Simulation summary

Calculations on the reaction CH3C* → CH2C* + H* on Mo/Si-terminated tetragonal MoSi2(110) with optB88-vdW//rev-vdW-DF2 (remark: the same calculation in rev-vdW-DF2 missed its lab check) yield an activation energy (Ea) relative to the adsorbed reactant state of 0.62 eV.
With ωB97M-V/SMD//B3LYP-D4, we obtain for the water-induced splitting of the Si–N linkage of Si(OH)₃-NH₂ (a molecular model of silicon nitride) in aqueous media (1 further explicit water, in pure water, associative path) (remark: this method missed its lab check) a complexation free energy at 25 °C (reactant complex minus separated reactants) of 13.6 kJ mol⁻¹, a ΔG(separated reactants → TS1) for Si-O formation with 2 H transfers at 25 °C of 67.7 kJ mol⁻¹, a G(adduct intermediate) − G(separated reactants) at 25 °C of -6.4 kJ mol⁻¹, a G(TS2) − G(separated reactants) for the Si–N bond-breaking step at 25 °C of 1.3 kJ mol⁻¹ and a relative Gibbs energy of the post-reaction complex (25 °C, separated reactants as zero) of -35.0 kJ mol⁻¹.
Calculations on B on the Li site in ferroelectric LiNbO₃ [R3c, no. 161] with r²SCAN with HSE06 band edges (remark: a further charge may be stable) yield a maximum stable charge state of 2 e and a lowest thermodynamically stable charge state of 0.00 e.
With r²SCAN+rVV10, we obtain for one NO molecule in amorphous phase of Si₄O₅N₂ (remark: not checked against measurements; a learned potential made the glass; the search can miss sites where the gas takes an electron or reacts) a gas permeation barrier, taken as the maximum insertion energy along the easiest path through the glass with respect to the free gas (median of 5 supercells) of 1.24 eV and a permeation barrier including zero-point energy, from the gas phase to the top of the easiest path through the glass (median over 5 cells) of 1.30 eV.
Calculations on an isolated neutral Ca–Ca atom pair (ΔE = E_pair − ΣE_atom, lowest electronic state identified) with scalar-relativistic MP2 (remark: not checked against measurements) yield an interaction potential at an internuclear distance of 1.2 Å of 47.36 eV, an interaction potential at an internuclear distance of 1.3 Å of 34.14 eV, an interaction potential at an internuclear distance of 1.4 Å of 24.88 eV, an interaction potential at an internuclear distance of 1.5 Å of 18.46 eV, an interaction potential at an internuclear distance of 1.8 Å of 8.381 eV and an interaction potential at an internuclear distance of 2 Å of 5.600 eV.
With harmonic transition-state theory on RPBE//rev-vdW-DF2, we obtain for dissociation of adsorbed cyclo[CH(SiI₃)CHCHCHCH] into cyclo[CH(SiI₂)CHCHCHCH]* and I* on Ni/Si-terminated NiSi(111) a log10(kf/s⁻¹) at 200 °C of 7.7, a log10(kf/s⁻¹) at 300 °C of 8.5, a log10(kf/s⁻¹) at 400 °C of 9.1, a 300 °C reverse rate constant per site at unit coverages, log10(k/s⁻¹) of -0.4 and a log10 of the probability of reaction per surface impingement from the gas at 300 °C of -7.6.
Calculations on Lu-doped wurtzite AlN with Lu on 50% of cation sites (stress-free, one Al₂₄Lu₂₄N₄₈ SQS, most favourable unconstrained ferroelectric reversal path identified in a cell of 48 f.u.) with HSE06 on r²SCAN+rVV10 geometries yield a calculated band gap Eg (at the transition state) of 3.04 eV.
With DD-RSH-CAM, we obtain for Cu on As's site in monoclinic As2Se3 [P21/c] (on the 4e site with 3 Se neighbours at a mean 2.43 Å) (remark: this method missed its lab check) a maximum stable charge state of 2 e and a lowest thermodynamically stable charge state of -2 e.